Simulation summary

Task: estimate the optB88-vdW on rev-vdW-DF2 geometries result for an ordered monolayer of the sulfonic acid C4H10O3S (R-SO3H → RSO3* + ½ H2, R = butyl) on bare RuAl(110) (3.99 molecules per nm², 1 per cell) (remark: not checked against measurements; r2SCAN+rVV10's magnetism here may be an artefact; noisy by about 0.05 eV).
Answer: work function of the uncoated surface 4.92 eV

Q: What does HSE06 give for an O vacancy with one H 2.2 Å away (charge 0; as H on metal; the missing O was bonded to 2 Ga and 1 Zn; the metals nearest to the vacant site are Ga at 1.8 Å, Ga at 2.0 Å, Zn at 2.4 Å, Ga at 3.1 Å and Ga at 3.1 Å) in amorphous gallium zinc oxide with an atomic Ga:Zn ratio of 5:1 (remark: not checked against measurements; a learned potential made the glass)?
A: The energy relative to the mean of the two neighbouring charge states (positive if this form is never stable) is 1.29 eV.

Q: What does HSE06 give for the beryllium–vacancy pair (Be_C–V_C) in C (Fd-3m, No. 227) (charge -3, spin 1/2, about Cs symmetry, nucleus: C with 3 C at 1.51 to 1.53 Å and 1 Be at 1.78 Å, 2.96 Å from the atom with the most spin, mean of 2 alike)?
A: The principal ¹³C hyperfine value (smallest in size) is 34.4 MHz, the principal ¹³C hyperfine value (middle in size) is 35.0 MHz, the principal ¹³C hyperfine value (largest in size) is 56.0 MHz and the core-polarization part of the isotropic ¹³C hyperfine coupling is -7.59 MHz.

Task: estimate the HISS result for the hydrogen interstitial in zinc-blende ZnSe (F-43m, No. 216) (spin state with total moment 0 μB for defect charge +1 and 1 μB for defect charge 0) (remark: one charge is never the lowest (negative U)).
Answer: mass-weighted displacement ΔQ between the charge states (+1/0) 8.19 amu^½ Å and largest displacement of an atom between the charge states (+1/0) 2.38 Å

Q: What does PBEsol ΔSCF on r²SCAN geometries give for an N atom (bonded to 6 Ti at 2.06 to 2.13 Å; 3.0 Å from the defect's centre; 1.2 Å into the electrode from the electrode's outer plane that the polarization points towards) at O on N's site (1.2 Å into the electrode from the electrode's outer plane that the polarization points towards) in a stack of TiN(111)–Hf0.5Zr0.5O2–TiN(111) sandwich structure with Hf0.5Zr0.5O2 in the orthorhombic phase (remark: atoms' shifts narrowly missed their lab check; one small model of the interface; the stack's own moments are left out)?
A: The core-level N 1s binding energy (from the Fermi level, calibrated to one measured line) is 397.83 eV, the core-level N 1s binding-energy shift (relative to the mean line inside the electrode without the defect) is 0.51 eV, the initial-state part of the N 1s shift (relative to the mean line inside the electrode without the defect) is 0.39 eV and the final-state (screening) part of the N 1s shift (relative to the mean line inside the electrode without the defect) is 0.12 eV.

Q: What does HSE06 give for the gallium–lithium complex (Ga_Si–Li_i) in α-quartz SiO2 (P3221, No. 154) (charge +1, spin 1/2, about C1 symmetry, nucleus: O with 2 Si at 1.59 to 1.64 Å, 2.52 Å from the atom with the most spin) (remark: HSE06, which gave the structure, may spread the hole too far)?
A: The net p spin on the atom (in its PAW sphere) is 0.067 electrons.

Task: estimate the BEEF-vdW on rev-vdW-DF2 geometries result for an ordered monolayer of the phosphonic acid C18H39O3P (R-PO(OH)2 → RPO3H* + ½ H2, R = octadecyl) on clean rhodium (111) surface (remark: not checked against measurements; a small difference, which magnifies errors).
Answer: reaction energy per added molecule (on going from 3.22 to 4.02 per nm², negative if favourable) -1.9 eV and reaction energy per added molecule (on going from 4.02 to 4.60 per nm², negative if favourable) -2.8 eV

Q: What does harmonic transition-state theory on optB88-vdW//rev-vdW-DF2 give for the bimolecular surface reaction of WF6 and AlH3 adsorbates to WF5 and AlH3F adsorbates on the (110) face of tungsten (remark: the same calculation in rev-vdW-DF2 missed its lab check on barriers; the path may rise further; only an estimate, as no saddle converged)?
A: The log10 of the backward rate constant in s⁻¹ (300 °C, per site at unit coverages) is -12.9.

Task: estimate the r²SCAN result for an ordered alloy with zinc at a site fraction x = 1/16 on the germanium sublattice of Ge (Fd-3m, No. 227) (cell formula Ge15Zn, SG F-43m, charge 0, tensile axis [111], other σij = 0).
Answer: true tensile stress (at 15% tensile strain) 13.2 GPa, true tensile stress (at 17.5% tensile strain) 13.9 GPa, true tensile stress (at 20% tensile strain) 14.0 GPa and true tensile stress (at 22.5% tensile strain) 13.5 GPa

Task: estimate the CCSD(T)//ωB97X-D3(BJ) result for the gas-phase protonolysis SnCl2 + CH3CH(CH3)OH → Sn(CH3CH(CH3)O)Cl + HCl.
Answer: reaction enthalpy at 298 K 39.6 kJ/mol

Task: estimate the RPBE on rescaled rev-vdW-DF2 geometries result for C in place of one Al atom in the top plane of the Al-terminated NiAl(100) surface (C relaxes off the site) (remark: the same calculation in rev-vdW-DF2 missed its lab check on pure metals; reference state: a host atom moved far off its site; reference state: metastable, as a structure with a displaced host atom lies lower).
Answer: segregation energy (from the like site 5.7 Å deep, negative if this site is favored) -2.59 eV

Q: What does optB86b-vdW on r²SCAN geometries give for iron diffusion by exchange with a vacancy in Ti (P63/mmc, No. 194) (on the Ti sublattice, in a pair with one Ti vacancy) (remark: not checked against measurements)?
A: The solute-vacancy binding energy (positive if they attract) is 0.07 eV.

Task: estimate the r²SCAN result for GaSb (F-43m, No. 216) (uniaxial deformation normal to the (110) planes, Poisson effect suppressed).
Answer: longitudinal modulus (at small strain) 104 GPa

Task: estimate the HSE06 ΔSCF on r²SCAN+rVV10 geometries result for a Cl atom (bonded to Zn of the surface) of reacted AlCl3 (split into AlCl2 (on O and Zn) and Cl (on Zn)) on (0001) face of wurtzite-structure ZnO after hydroxylation, carrying 5.6 OH bridges per nm² (adsorbate coverage of 0.92 per nm²) (remark: not checked against measurements; the slab has an unscreened polarization field; other products may be lower).
Answer: core-level Cl 2p3/2 binding-energy shift (relative to Cl bonded to Al in gaseous AlCl3) -4.98 eV

Q: What does HSE06 ΔSCF on r²SCAN+rVV10 geometries give for a C atom (bonded to O and Co) of intact adsorbed CoCp(CO)2 on bare GaN(10-10) (coverage 1.01 per nm²) (remark: not checked against measurements; less sure, as electrons probably drifted into a level that the hole pulls down)?
A: The core-level C 1s binding-energy shift (relative to C bonded to O and Co in gaseous CoCp(CO)2) is -0.84 eV.

Task: estimate the HSE06 result for the magnesium–magnesium complex (Mg_Hf–Mg_Hf) in ferroelectric orthorhombic HfO2 (charge -1, spin 1/2, about C1 symmetry, nucleus: Hf with 7 O at 2.06 to 2.28 Å, 4.14 Å from the atom with the most spin) (remark: this charge is never the stable one; the electron may be partly the host's own; the isotropic part lacks core polarization).
Answer: isotropic ¹⁷⁷Hf hyperfine coupling a 1.37 MHz and axial ¹⁷⁷Hf hyperfine coupling b (A∥ = a + 2b) 0.41 MHz